DFT results

Compound	Symmetry	Functional	Magnetic moment [μB per atom]
FeCoSi	Pnma	PBEsol	0.78